* bare Ru(0001), reaction Rh(acac)3 → C15H20O6Rh* + H* (by C-H scission; Rh(acac)3 = tris(acetylacetonato)rhodium) at a full inhibitor layer of aniline (bound by aniline → C6H6N* + ½ H2; 1.9 per nm²), 1.57 nm² cell, gas at 10 Pa: transition-state theory on rev-vdW-DF2//r2SCAN+rVV10 (remark: not checked against measurements; with estimated vibrations) Arrhenius activation energy for reaction from the adsorbed state (250 °C) 0.47 eV, log10 k_fwd (k_fwd in s⁻¹, adsorbed reactant) at 250 °C 4.6, log10 of the back-reaction rate constant in s⁻¹ at 250 °C 5.6, log10 of the probability of reaction per gas-surface collision at 250 °C -7.3
* m-HfO2(-111) with surface hydroxyls present as bridging OH (2.3 nm⁻²) and terminal OH (2.3 nm⁻²), MoF6 adsorbed, surface cell area 1.31 nm²: optB88-vdW//r2SCAN+rVV10 (remark: not checked against measurements; includes a rearrangement of the surface; the adsorbed molecule has a nearly broken bond; the reference surface relaxed to a lower form) molecular adsorption energy (negative if bound) -2.20 eV